Simulation summary

ordered Ta$_{0.5}$Nb$_{0.5}$O$_{2}$ (space group C2/m) by DFT-r2SCAN → mean Bader charge (Ta) 2.91 e, mean Bader charge (Nb) 2.07 e, mean Bader charge (O) -1.25 e
Nb-Ni-Ru compound Nb$_{5}$NiRu$_{6}$ (space group Immm) by DFT-r2SCAN → mean Bader charge (Nb) 1.24 e, mean Bader charge (Ni) -0.22 e, mean Bader charge (Ru) -1.00 e
CdReO$_{4}$I (space group C2/m) by DFT-r2SCAN → mean Bader charge (Cd) 1.25 e, mean Bader charge (Re) 2.96 e, mean Bader charge (O) -0.95 e, mean Bader charge (I) -0.42 e
La-Mn-Ni compound LaMnNi$_{4}$ (space group Cmmm) by DFT-r2SCAN → mean Bader charge (La) 1.40 e, mean Bader charge (Mn) 0.41 e, mean Bader charge (Ni) -0.45 e